Calculated properties

* Si vacancy near the SiO2-covered polar faces of 4H-SiC, depth 3.2 Å in 4H-SiC from interface 1, Si-face (0001) 4H-SiC/SiO2, 4-fold C-coordinated site: TASK (remark: one site in one model; the defect moves or rebonds away from this site; the same calculation in HSE06 missed its lab check) transition level above valence band of 4H-SiC (+2/+1) 0.89 eV, transition level above valence band of 4H-SiC (+1/-1) 1.16 eV